Simulation summary

Compound; Case; Theory; Remark; ν̃_harm [cm⁻¹]
hydroxylated (101) face of α-cristobalite SiO2 with 4.9 OH nm⁻² present as single silanols; "gain peak (mostly the antisymmetric C-H stretch of CH3 bonded to Si; the lower in wavenumber of 2 such) in the infrared difference spectrum (after less before, reacting groups only, field normal to the surface, 20 cm-1 line width) of the step O-H* + SiMe3Cl → O-SiMe2Cl* + CH4, 1.6 nm² supercell"; r2SCAN+rVV10; "such values missed their lab check in r2SCAN+rVV10; the product may have lower forms"; 3099